First-principles data

Calculations on SiN [Pbca] with HSE06 yield a net moment of 0.00 μB/atom.